First-principles data

[DFT-PBEsol] rhombohedral Ti8C5 in R-3m, #166, substitutional Pt impurity at the Ti site (Pt_Ti) (3-fold site), 1/16 substitution: substitution energy = 1.03 eV
[DFT-r2SCAN] cubic AgBC4N4 in P-43m, #215, substitutional Te impurity at the Ag site (Te_Ag), 1/4 substitution: mean distance from the doped site to its 4 nearest neighbours = 2.689 Å, change in volume per atom = -1.591 %
[PBEsol0] tetragonal ordered Hg0.5Zn0.5S0.5Te0.5 in P-4m2, #115, substitutional As impurity at the Te site (As_Te) (next to 4 Hg), 1/8 substitution (remark: doubtful): net spin moment of the cell = 1 μB
[DFT-HSE06] orthorhombic ordered Si0.5Ge0.25Sn0.25 in Pmm2, #25, neutral vacancy on the Sn sublattice (V_Sn) (next to 2 Ge and 2 Sn), 32-atom supercell, elemental reference states (remark: doubtful: it includes the strain energy of another functional's geometry): formation energy = 0.74 eV
[DFT (LDA)] tetragonal Cu2Pd3V in P4/mmm, #123, (101) surface plane, 13.2 Å thick film: work function = 4.72 eV
[SevenNet-l3i5+D3(BJ) (machine-learned potential)] InGa5As5Sb in Pm, neutral Cu interstitial, 24-atom cell, from the pure elements: formation energy = 1.10 eV
[DFT-PBEsol] 211 MAX phase AlV2C, substitutional Mo impurity at the Al site (Mo_Al), 1/8 substitution: density of states within about 0.4 eV of the Fermi level = 0.565 states/eV per atom
[DFT-r2SCAN] tetragonal Fe4ScSi2 in P4_2/mnm, #136, neutral vacancy on the Sc sublattice (V_Sc), cell size N_atoms = 28 (remark: doubtful: it relaxed to a cell whose proportions differ from the given one's by over 8%): density of states within about 0.4 eV of the Fermi level = 0.641 states/eV per atom, spin polarisation near the Fermi level = -26.33 %, net spin moment of the cell = 36.79 μB, largest spin moment on one atom = 2.555 μB
[PET-OMAD-S (machine-learned potential)] triclinic RuW2Se4 in P-1, #2 (remark: without LO-TO splitting): highest zone-center phonon frequency = 289 cm-1
[rVV10] HfTiSe3Te in P21/m, In substituting for Ti, 1 in 4 (remark: doubtful: the average over energy may be far from the value at the Fermi level itself, and can even change the other way): density of states within about 0.4 eV of the Fermi level = 0.304 states/eV per atom
[DFT-r2SCAN] PtRhMnMg, (110)-oriented film, around 9 angstroms thick, outermost magnesium swapped out for cadmium: calculated band gap = 0.00 eV
[DFT-HSE06] Ca2Zn7Cu5Ge4 in Fmm2: formation energy = -0.21 eV/atom